Relaxed structures from a DFT study of Fe on Al's site at the As core of the 30° Shockley partial in AlAs (F-43m)

They can include metastable forms and reference structures, such as a clean host or a free molecule. Learned potentials proposed many of the starting structures, and made any amorphous part.

The defect in the dipole's cell (Al287As288Fe, charge -1, net moment 4 μB), relaxed in r2SCAN:
576
Lattice="21.4726 -19.6914 0.9582 20.3661 19.6914 -0.876 0 0 16.0645" pbc="T T T"
As 12.512 9.418 -0.375
Al 14.849 10.229 -0.253
Al 28.769 10.241 -0.315
As 17.218 6.142 -0.205
As 24.187 6.131 -0.176
Al 26.499 6.948 -0.232
Al 19.541 6.952 -0.173
As 19.514 9.408 -0.187
As 26.466 9.403 -0.236
Al 21.834 10.223 -0.182
As 14.877 12.693 -0.228
Al 17.21 13.51 -0.153
Al 24.148 13.499 -0.178
Al 17.282 3.687 -0.138
Al 24.256 3.675 -0.12
As 21.834 12.679 -0.147
As 24.17 15.949 -0.103
As 17.276 15.97 -0.063
Al 15.233 0.417 0.032
Al 22.065 0.399 0.027
Al 19.611 16.806 -0.041
As 12.995 -0.455 0.108
Al 26.907 -2.862 0.223
Al 13.002 -2.915 0.271
As 29.341 -6.953 0.384
As 31.691 -3.597 0.37
Al 10.74 -6.296 0.46
Al 31.67 -6.082 0.475
As 10.769 -3.889 0.463
As 8.4 -7.012 0.592
Al 6.101 -2.892 0.688
Al 34.047 -2.819 0.827
As 6.184 -0.462 0.875
Al 3.961 0.412 0.958
As 41.278 -0.423 1.067
Al 38.981 0.409 1.131
As 34.211 -0.375 1.226
As 4.253 2.866 1.219
Al 6.626 3.639 1.33
As 6.66 6.123 1.386
Al 34.546 3.749 1.476
As 34.586 6.199 1.511
As 32.237 3.02 1.634
Al 8.998 6.929 1.561
Al 11.345 10.266 1.61
As 9.542 -0.565 1.73
As 11.436 2.816 1.677
As 13.707 6.14 1.71
Al 29.955 7.01 1.656
As 29.938 9.454 1.674
Al 13.751 3.677 1.785
Al 27.724 3.682 1.827
As 20.708 6.133 1.842
As 27.663 6.143 1.769
Al 23.025 6.949 1.832
Al 16.037 6.954 1.79
As 16.023 9.416 1.767
As 22.995 9.405 1.822
Al 18.351 10.23 1.82
Al 25.31 10.223 1.781
As 25.303 12.677 1.813
As 30.079 -0.43 1.918
As 18.457 2.862 1.892
As 25.42 2.858 1.893
Al 20.774 3.677 1.903
As 18.366 12.69 1.857
Al 20.69 13.511 1.872
Al 23.067 16.808 1.935
As 23.254 -0.422 2.037
Al 11.748 0.38 2.029
Al 25.56 0.402 2.003
As 20.744 15.97 1.959
As 16.302 -0.412 2.098
Al 18.603 0.409 2.052
As 18.762 -16.818 2.21
Al 21.081 -15.991 2.174
As 21.147 -13.528 2.25
As 21.078 -3.692 2.179
Al 16.43 -2.869 2.206
Al 23.395 -2.876 2.183
Al 16.528 -12.69 2.308
Al 23.473 -12.714 2.262
As 16.531 -10.234 2.33
As 23.493 -10.25 2.286
Al 18.845 -9.422 2.286
Al 25.821 -9.435 2.33
As 18.822 -6.964 2.266
As 25.811 -6.972 2.298
Al 14.176 -6.159 2.346
Al 21.138 -6.15 2.25
As 14.132 -3.701 2.3
As 28.097 -3.69 2.272
Al 30.42 -2.831 2.307
Al 32.212 0.668 2.302
Al 28.14 -6.148 2.368
Al 9.549 -2.954 2.373
As 30.496 -10.279 2.471
Al 11.893 -9.446 2.462
As 11.877 -7 2.491
As 32.839 -6.945 2.514
Al 7.242 -6.183 2.611
Al 35.184 -6.158 2.728
As 7.249 -3.741 2.661
As 35.24 -3.697 2.816
Fe 7.543 0.438 2.757
Al 37.596 -2.885 2.911
As 2.85 -0.422 2.976
Al 0.564 0.415 3.032
As 37.818 -0.43 3.116
Al 35.517 0.373 3.215
As 7.846 2.827 3.332
As 35.666 2.856 3.444
Al 33.433 6.997 3.539
Al 10.176 3.606 3.617
As 10.195 6.093 3.597
As 12.518 9.426 3.642
Al 31.144 3.824 3.675
As 31.103 6.257 3.661
Al 12.515 6.951 3.696
Al 28.78 10.251 3.696
As 14.941 2.86 3.833
As 28.888 2.859 3.824
As 17.212 6.134 3.813
As 24.192 6.136 3.837
Al 19.538 6.95 3.844
Al 26.504 6.96 3.781
As 19.517 9.409 3.829
As 26.473 9.416 3.778
Al 14.85 10.239 3.764
Al 21.838 10.229 3.834
As 14.871 12.704 3.791
Al 24.167 13.517 3.836
As 21.948 2.858 3.919
Al 17.271 3.675 3.882
Al 24.256 3.678 3.893
As 21.849 12.689 3.869
Al 17.205 13.514 3.867
As 24.223 15.977 3.913
As 26.688 -0.422 4.045
Al 22.091 0.402 4.034
Al 28.992 0.381 3.963
As 17.261 15.973 3.962
Al 19.593 16.806 3.978
As 19.793 -0.419 4.052
Al 15.069 0.41 4.07
As 22.229 -16.813 4.176
Al 17.603 -15.996 4.231
Al 24.568 -15.996 4.186
As 17.605 -3.695 4.209
As 24.574 -3.698 4.213
Al 19.91 -2.874 4.178
Al 26.896 -2.869 4.247
As 12.736 -0.424 4.174
As 17.67 -13.53 4.3
As 24.633 -13.529 4.271
Al 19.987 -12.708 4.265
Al 26.969 -12.715 4.335
As 20.002 -10.245 4.291
Al 15.375 -9.426 4.35
Al 22.324 -9.43 4.289
As 15.352 -6.973 4.337
As 22.306 -6.969 4.267
Al 17.66 -6.151 4.276
Al 24.631 -6.156 4.292
Al 12.944 -2.876 4.293
As 13.069 -10.252 4.438
As 26.997 -10.245 4.35
As 29.345 -6.946 4.4
As 31.706 -3.588 4.382
Al 29.332 -9.425 4.454
Al 10.684 -6.132 4.478
Al 31.675 -6.077 4.488
As 10.632 -3.645 4.478
As 8.394 -6.99 4.603
Al 6.174 -2.855 4.717
Al 34.085 -2.85 4.83
As 6.419 -0.402 4.815
Al 32.282 0.667 4.89
Al 4.108 0.407 4.956
As 41.216 -0.421 5.094
Al 38.921 0.412 5.166
As 4.276 2.874 5.226
As 34.421 -0.442 5.26
Al 6.631 3.694 5.284
As 6.663 6.158 5.396
Al 34.569 3.754 5.476
As 34.595 6.202 5.528
Al 9.007 6.94 5.566
Al 11.347 10.272 5.625
As 11.399 2.798 5.71
As 32.281 2.998 5.654
As 13.697 6.124 5.731
Al 29.95 7.018 5.685
As 29.936 9.461 5.693
Al 13.736 3.656 5.813
Al 27.714 3.686 5.816
As 27.659 6.147 5.781
Al 16.03 6.946 5.806
Al 23.027 6.947 5.846
As 16.02 9.409 5.781
As 22.993 9.404 5.837
Al 18.35 10.226 5.835
Al 25.308 10.218 5.797
As 25.296 12.671 5.833
As 18.463 2.862 5.905
As 25.412 2.859 5.906
Al 20.779 3.676 5.917
As 20.71 6.133 5.857
As 18.368 12.687 5.868
Al 20.692 13.511 5.883
Al 23.068 16.815 5.933
As 16.321 -0.42 6.047
As 30.276 -0.363 5.961
Al 18.617 0.408 6.034
Al 25.528 0.401 6.034
As 20.747 15.971 5.965
As 23.231 -0.425 6.065
As 18.747 -16.816 6.227
Al 21.069 -15.988 6.189
As 21.075 -3.694 6.201
Al 16.433 -2.876 6.204
Al 23.391 -2.879 6.202
As 21.142 -13.525 6.266
Al 16.535 -12.687 6.323
Al 23.468 -12.705 6.275
As 23.494 -10.242 6.301
Al 18.847 -9.421 6.305
Al 25.823 -9.426 6.347
As 18.821 -6.964 6.288
As 25.82 -6.962 6.314
Al 14.182 -6.168 6.344
Al 21.137 -6.151 6.27
As 14.136 -3.713 6.275
As 28.122 -3.667 6.284
Al 30.451 -2.794 6.319
Al 11.641 0.392 6.256
As 16.533 -10.232 6.351
Al 11.893 -9.45 6.443
As 11.879 -7.004 6.432
Al 28.151 -6.133 6.383
As 30.499 -10.271 6.486
As 32.838 -6.941 6.531
Al 7.237 -6.207 6.634
Al 9.533 -3.001 6.616
As 7.228 -3.764 6.711
Al 35.181 -6.155 6.755
As 35.228 -3.693 6.858
Al 37.58 -2.877 6.939
As 2.859 -0.41 6.927
Al 7.334 0.431 6.949
Al 0.569 0.42 7.008
As 9.524 -0.597 7.247
As 37.768 -0.418 7.175
Al 35.468 0.434 7.304
As 7.776 2.854 7.321
As 35.665 2.893 7.473
Al 10.159 3.604 7.64
As 10.173 6.088 7.614
Al 33.428 7.004 7.552
Al 31.122 3.76 7.665
As 31.113 6.21 7.666
Al 12.505 6.943 7.712
As 12.513 9.42 7.657
Al 28.77 10.238 7.715
As 14.967 2.86 7.846
As 28.854 2.884 7.83
As 17.218 6.142 7.828
Al 26.499 6.947 7.799
As 19.515 9.41 7.846
As 26.466 9.403 7.795
Al 14.85 10.231 7.779
Al 21.836 10.226 7.85
As 14.877 12.694 7.805
Al 29.027 0.434 7.914
As 21.945 2.855 7.938
Al 17.285 3.687 7.894
Al 24.257 3.675 7.912
As 24.187 6.131 7.855
Al 19.542 6.953 7.859
As 21.837 12.684 7.886
Al 17.211 13.511 7.879
Al 24.152 13.503 7.853
As 24.172 15.96 7.93
As 26.726 -0.413 8.032
As 17.275 15.97 7.969
Al 19.609 16.807 7.991
As 12.986 -0.459 8.142
As 19.758 -0.417 8.075
Al 15.23 0.415 8.064
Al 22.066 0.399 8.058
As 22.23 -16.81 8.183
Al 24.567 -15.986 8.187
As 17.588 -3.69 8.226
As 24.583 -3.692 8.227
Al 19.898 -2.872 8.195
Al 17.61 -15.988 8.256
As 17.673 -13.525 8.319
As 24.631 -13.523 8.281
Al 19.989 -12.706 8.283
As 20.006 -10.244 8.308
Al 22.327 -9.428 8.307
As 22.312 -6.967 8.283
Al 24.635 -6.151 8.308
Al 17.65 -6.149 8.293
Al 13.011 -2.922 8.303
Al 26.907 -2.862 8.256
Al 26.966 -12.712 8.353
As 26.996 -10.244 8.369
Al 15.364 -9.424 8.366
As 15.338 -6.967 8.355
As 29.341 -6.949 8.418
As 31.691 -3.596 8.403
As 13.05 -10.232 8.452
Al 29.331 -9.426 8.47
Al 10.743 -6.304 8.488
Al 31.67 -6.08 8.507
As 10.775 -3.893 8.487
As 8.401 -7.013 8.618
Al 6.106 -2.896 8.736
Al 34.047 -2.818 8.859
As 6.148 -0.426 8.898
Al 3.908 0.44 8.995
As 41.273 -0.422 9.102
Al 38.977 0.411 9.165
As 4.236 2.886 9.248
As 34.211 -0.374 9.258
Al 6.6 3.681 9.319
As 6.654 6.146 9.417
Al 34.546 3.749 9.508
As 34.586 6.199 9.543
Al 9 6.934 9.591
Al 11.346 10.266 9.643
As 11.438 2.819 9.701
As 32.237 3.021 9.667
As 13.706 6.139 9.742
Al 29.956 7.007 9.687
As 29.94 9.451 9.703
As 9.592 -0.614 9.782
Al 13.76 3.678 9.818
As 27.663 6.142 9.8
Al 16.037 6.954 9.823
As 16.022 9.415 9.799
Al 25.309 10.22 9.812
As 25.301 12.675 9.844
As 18.458 2.862 9.924
As 25.42 2.858 9.925
Al 20.776 3.676 9.935
Al 27.724 3.681 9.859
As 20.708 6.133 9.875
Al 23.026 6.948 9.864
As 22.994 9.405 9.854
Al 18.351 10.229 9.852
As 18.366 12.689 9.889
Al 20.69 13.511 9.905
As 30.079 -0.429 9.951
Al 25.56 0.401 10.035
As 20.741 15.97 9.991
Al 23.062 16.805 9.968
As 16.305 -0.415 10.125
As 23.254 -0.423 10.069
Al 11.783 0.401 10.075
Al 18.606 0.408 10.082
As 18.76 -16.817 10.243
Al 21.078 -15.988 10.206
As 21.078 -3.693 10.211
Al 16.436 -2.872 10.236
Al 23.395 -2.877 10.215
As 21.144 -13.526 10.283
Al 16.529 -12.69 10.34
Al 23.469 -12.71 10.294
As 23.492 -10.247 10.32
Al 18.846 -9.422 10.318
As 18.822 -6.964 10.298
As 25.811 -6.969 10.333
Al 21.139 -6.15 10.283
As 14.139 -3.708 10.329
As 28.097 -3.689 10.305
Al 30.42 -2.831 10.34
Al 32.212 0.669 10.334
As 16.531 -10.235 10.363
Al 25.819 -9.431 10.366
Al 14.181 -6.166 10.376
Al 28.14 -6.147 10.402
Al 9.564 -3.015 10.418
As 30.495 -10.277 10.504
Al 11.895 -9.452 10.491
As 11.882 -7.006 10.518
As 32.839 -6.945 10.547
Al 7.243 -6.204 10.64
As 7.254 -3.756 10.694
Al 35.183 -6.158 10.761
As 35.239 -3.697 10.848
Al 7.497 0.41 10.782
Al 37.594 -2.885 10.943
As 2.838 -0.423 11.013
As 37.815 -0.43 11.149
Al 0.549 0.417 11.07
Al 35.515 0.374 11.248
As 7.819 2.822 11.316
As 35.665 2.857 11.477
Al 10.189 3.587 11.648
As 10.181 6.075 11.628
Al 33.433 6.997 11.571
Al 31.143 3.825 11.707
As 31.103 6.257 11.693
Al 12.509 6.939 11.729
As 12.512 9.417 11.674
Al 28.781 10.243 11.727
As 17.212 6.134 11.845
Al 26.503 6.958 11.812
As 26.472 9.413 11.81
Al 14.846 10.234 11.796
As 14.868 12.7 11.823
As 14.944 2.857 11.865
As 28.888 2.859 11.856
Al 17.274 3.675 11.914
Al 24.256 3.677 11.925
As 24.192 6.135 11.869
Al 19.538 6.949 11.877
As 19.516 9.408 11.862
Al 21.838 10.227 11.866
As 21.848 12.688 11.901
Al 17.202 13.511 11.899
Al 24.167 13.51 11.87
As 24.219 15.972 11.945
Al 28.991 0.381 11.996
As 21.948 2.857 11.951
As 17.258 15.971 11.994
Al 19.59 16.804 12.012
As 19.794 -0.42 12.083
As 26.687 -0.422 12.078
Al 15.084 0.408 12.101
Al 22.092 0.402 12.065
As 22.223 -16.812 12.209
Al 24.558 -15.988 12.224
As 17.606 -3.696 12.242
As 24.573 -3.697 12.247
Al 19.911 -2.875 12.21
As 12.754 -0.43 12.205
Al 17.602 -15.995 12.265
As 17.669 -13.529 12.334
As 24.629 -13.526 12.306
Al 19.985 -12.708 12.299
As 20.001 -10.245 12.325
Al 22.323 -9.429 12.324
As 22.305 -6.969 12.301
Al 17.66 -6.152 12.308
Al 24.63 -6.155 12.327
Al 12.955 -2.885 12.323
Al 26.896 -2.869 12.28
Al 26.964 -12.715 12.376
As 26.996 -10.246 12.386
Al 15.375 -9.428 12.382
As 15.353 -6.975 12.37
As 29.345 -6.948 12.433
As 31.706 -3.588 12.415
As 13.069 -10.253 12.47
Al 29.331 -9.426 12.489
Al 10.692 -6.152 12.511
Al 31.675 -6.078 12.521
As 10.648 -3.669 12.516
As 8.398 -6.999 12.633
Al 6.178 -2.898 12.752
Al 34.084 -2.85 12.862
As 6.433 -0.436 12.854
Al 32.281 0.667 12.924
Al 4.097 0.403 12.986
As 41.209 -0.424 13.13
Al 38.917 0.412 13.2
As 34.42 -0.442 13.293
As 4.27 2.864 13.257
Al 6.624 3.66 13.334
As 6.665 6.131 13.423
Al 34.569 3.755 13.51
As 34.594 6.203 13.562
Al 9.005 6.929 13.604
As 11.398 2.79 13.742
As 32.28 2.999 13.686
Al 29.95 7.018 13.718
As 29.936 9.46 13.727
Al 11.345 10.266 13.658
Al 13.736 3.653 13.844
Al 27.714 3.686 13.848
As 13.694 6.121 13.763
As 27.659 6.147 13.814
Al 16.028 6.945 13.838
As 16.018 9.407 13.813
Al 25.308 10.215 13.83
As 18.463 2.862 13.938
As 25.412 2.859 13.938
Al 20.779 3.676 13.95
As 20.71 6.132 13.89
Al 23.027 6.946 13.878
As 22.993 9.402 13.87
Al 18.348 10.225 13.867
As 18.367 12.685 13.9
As 25.296 12.667 13.866
Al 20.691 13.509 13.917
As 30.275 -0.364 13.993
As 20.746 15.968 13.996
Al 23.068 16.808 13.971
As 16.327 -0.42 14.081
As 23.23 -0.425 14.098
Al 18.621 0.408 14.066
Al 25.527 0.402 14.067
Al 21.069 -15.988 14.227
As 21.074 -3.693 14.234
Al 16.433 -2.876 14.237
Al 23.39 -2.878 14.235
As 18.746 -16.816 14.26
As 21.141 -13.526 14.3
Al 23.467 -12.706 14.314
As 23.493 -10.243 14.335
Al 18.846 -9.421 14.338
As 18.82 -6.963 14.321
As 25.82 -6.964 14.348
Al 21.136 -6.151 14.303
As 14.138 -3.713 14.312
As 28.122 -3.668 14.317
Al 11.649 0.38 14.28
Al 16.534 -12.687 14.357
As 16.532 -10.231 14.385
Al 25.823 -9.429 14.384
Al 14.182 -6.168 14.378
Al 28.15 -6.134 14.416
Al 30.45 -2.795 14.352
As 30.497 -10.281 14.518
Al 11.894 -9.452 14.478
As 11.881 -7.008 14.471
As 32.836 -6.945 14.564
Al 9.542 -3.005 14.644
Al 7.241 -6.219 14.666
As 7.24 -3.783 14.742
Al 35.179 -6.157 14.787
As 35.227 -3.695 14.89
Al 37.579 -2.878 14.971
As 2.866 -0.419 14.959
Al 0.575 0.417 15.037
Al 7.371 0.401 15.014
As 9.563 -0.614 15.242
As 37.766 -0.42 15.208
Al 35.467 0.434 15.337
As 7.781 2.834 15.362
As 35.665 2.893 15.506
As 10.173 6.08 15.648
Al 33.427 7.006 15.586
Al 10.161 3.594 15.682
Al 31.122 3.76 15.698
As 31.112 6.211 15.699
Al 12.503 6.94 15.746
Al 29.027 0.434 15.945
As 14.965 2.861 15.879
As 28.854 2.884 15.862
As 21.945 2.855 15.971
As 19.757 -0.416 16.109
As 26.725 -0.412 16.064
As 22.234 -16.814 16.216
Al 24.575 -15.999 16.236
Al 19.897 -2.872 16.228
Al 17.609 -15.989 16.289
As 24.635 -13.533 16.314
Al 19.988 -12.706 16.317
As 20.006 -10.244 16.341
Al 22.326 -9.428 16.34
As 22.311 -6.967 16.316
Al 24.635 -6.151 16.34
Al 17.648 -6.147 16.327
As 17.587 -3.689 16.261
As 24.583 -3.692 16.259
As 17.672 -13.525 16.352
Al 26.974 -12.732 16.39
As 26.998 -10.258 16.4
Al 15.363 -9.422 16.4
As 15.336 -6.965 16.39
As 13.048 -10.231 16.488
Al 29.33 -9.432 16.503
